DFT results

GGA-PBEsol gives Ag diffusion along the Σ3 (111)[1-10] symmetric tilt grain boundary in fcc Cu (remark: the same calculation in r2SCAN missed its lab check) an Ag_Cu–V_Cu pair migration barrier along [1-10] of 0.79 eV and an Ag_Cu–V_Cu pair migration barrier along [11-2] of 0.79 eV.
GGA-PBEsol gives Ag diffusion along the coincidence interface of Cu(111) with Ru(0001) (matched at 13:12 surface cells, rotated by 16.1°, Ru strained by -2.7% and -2.7%) (remark: the same calculation in r2SCAN missed its lab check; an idealized interface) an Ag_Cu–V_Cu pair migration barrier along [-101] of 0.86 eV and an Ag_Cu–V_Cu pair migration barrier along [1-21] of 0.86 eV.